First-principles data

With DFT-r2SCAN, we obtain for Cu8Ge2Si (Immm) a silicon 3p occupation number per atom of 3.5 and a band center ε_3p − E_F of occupied Si states of -4.53 eV.

With r2SCAN+rVV10, we obtain for K3TeF (Pm-3m) a fluorine 2p occupation number per atom of 5.8 and a fluorine 2p band centre (filled states only, valence band top at zero) of -4.18 eV.